Simulation summary

Task: estimate the r2SCAN+U result for the (041) face of orthorhombic Sr3Fe2O5 (Cmmm, #65) (terminated by half a plane of O over SrO).
Answer: occupied surface-state energy referenced to the valence band top 0.27 eV and scalar surface stress ½ Tr f (positive if tensile) 0.8 N/m

Task: estimate the r2SCAN result for the (001) face of triclinic K2Mo2O7 (P-1, #2) (terminated by O over K).
Answer: perpendicular relaxation of the outermost oxygen atoms away from the slab's central plane 0.02 Å